r2SCAN meta-GGA predicts that LaMoN3 (R3c) has a shear modulus of 49 GPa and an elastic modulus (E) of 132 GPa.
r2SCAN+rVV10 predicts that SnCl2F2 (Cmce) has a shear modulus of 13 GPa and an elastic modulus (E) of 31 GPa.
r2SCAN meta-GGA gives Ni2P (P-62m) a shear modulus of 42 GPa and an elastic modulus (E) of 119 GPa.
r2SCAN meta-GGA gives Lu3PdPt2Sn3 (P-62m) a shear modulus of 37 GPa and an elastic modulus (E) of 100 GPa.